Calculated properties

crystal; space group; case; functional; result
ZrSn2F8; C2/m; ε_biax = +1.2% in the (001) plane; rVV10; "longest distance from Sn to its first shell of neighbours 2.474 Å; strain normal to the (001) plane -1.667 %"
α-SnS; Pnma; +3% biaxial strain in the (001) plane; HSE06; "longest distance from Sn to its first shell of neighbours 2.683 Å; strain normal to the (001) plane -3.634 %"
TiSnO3; P21/m; ε_biax = +1.2% in the (010) plane; r2SCAN+rVV10; "longest distance from Sn to its first shell of neighbours 2.239 Å; strain normal to the (010) plane -0.546 %"
SnGe4; Imma; +2.4% biaxial strain in the (100) plane; r2SCAN; "longest distance from Sn to its first shell of neighbours 2.654 Å; strain normal to the (100) plane -1.168 %"
ordered Sn0.5Si0.125Ge0.375; Cm; under uniaxial strain of +0.5% in the [001] direction; r2SCAN; "longest distance from Sn to its first shell of neighbours 2.847 Å; mean transverse strain -0.103 %"
ordered Sn0.25Si0.75; Cmcm; ε_biax = -1% in the (001) plane; r2SCAN; "longest distance from Sn to its first shell of neighbours 2.661 Å; strain normal to the (001) plane 0.755 %"
Sn2Pb3CdS6; Pm; pressure: 6 GPa; PBEsol; "longest distance from Sn to its first shell of neighbours 2.887 Å; change in volume -8.329 %"
Cu2Sn3Al; Fmm2; under uniaxial strain of -1.2% in the [010] direction; r2SCAN; "longest distance from Sn to its first shell of neighbours 3.513 Å; mean transverse strain 0.379 %"
Sn2Ag2CaBa; Imm2; -; r2SCAN; longest distance from Sn to its first shell of neighbours 3.615 Å
eta-Sn4Au; Ccce; ε_biax = +0.8% in the (010) plane; r2SCAN; "longest distance from Sn to its first shell of neighbours 3.072 Å; strain normal to the (010) plane -0.962 %"
SnIrSe4; C2/m; ε_biax = +0.8% in the (100) plane; r2SCAN+D3(BJ); "longest distance from Sn to its first shell of neighbours 2.730 Å; strain normal to the (100) plane -0.556 %"
Si6GeCSn4; C2; +2.4% biaxial strain in the (001) plane; r2SCAN; "longest distance from Sn to its first shell of neighbours 2.639 Å; strain normal to the (001) plane -2.058 %"
SnCsF2Br; Cm; under uniaxial strain of +0.75% in the [010] direction; PBEsol; "longest distance from Sn to its first shell of neighbours 2.060 Å; mean transverse strain -0.095 %"
Pb4SnSeTe4; C2/m; under uniaxial strain of +2% in the [001] direction; HSE06; "longest distance from Sn to its first shell of neighbours 3.183 Å; mean transverse strain -0.639 %"
SnGeSi; C2/m; ε_biax = -1.6% in the (100) plane; r2SCAN; "longest distance from Sn to its first shell of neighbours 2.806 Å; strain normal to the (100) plane 0.836 %"
Sn2PtCdO6; Cmmm; -; r2SCAN; longest distance from Sn to its first shell of neighbours 2.085 Å